Simulation summary

Crystal & Symmetry & Case & Theory & Largest paramagnetic-state d-shell local moment at long times [Bohr magnetons] & max. d-shell μ_inst [Bohr magnetons] \\
\hline
TiCr3Te8 & R-3m & sheet, 2 layers & PBEsol+DMFT & 3.116 & 3.382 \\